First-principles data

## AlAs in F-43m, (111) coherent twin boundary, rotation twin, n = 2×10²⁰ cm⁻³
DFT (r2SCAN) results
remark: not checked against measurements
fault energy per unit area: 16.5 mJ/m²

## SrTiO3 perovskite, (111) film coherently strained by +0.5% in plane, Cc space group
r²SCAN+rVV10 results
remark: not checked against measurements; its symmetry isn't settled
effective number of nearest neighbors around Ti: 5.9
maximum Ti displacement from the ideal position: 0.08 Å
maximum O displacement from the ideal position: 0.13 Å